When ZrRhAu2 [P4/mmm] is calculated with DFT (r2SCAN), the formation energy is -0.48 eV per atom.
When AlCuNiPd [I-4m2, no. 119] is calculated with DFT (PBEsol), the phonon-limited resistivity at 300 K is 4.2 μΩ cm.
When HgBaRbSb [F-43m, no. 216] is calculated with PET-MAD-S 1.6+D3(BJ) (machine-learned potential), the shear modulus (Hill average) is 14.74 GPa, the Young's modulus (Hill average) is 36.99 GPa, the elastic constant C11 is 39.06 GPa, the elastic constant C12 is 18.25 GPa, the elastic constant C44 is 18.60 GPa and the Poisson's ratio (Hill average) is 0.255.
When SnBaF₆ [R-3m, no. 166] (-1% uniaxial strain along [11-20]) is calculated with DFT (PBEsol), the energy relative to the unstrained cell is 0.290 meV/atom and the uniaxial stress, positive in tension is -0.625 GPa.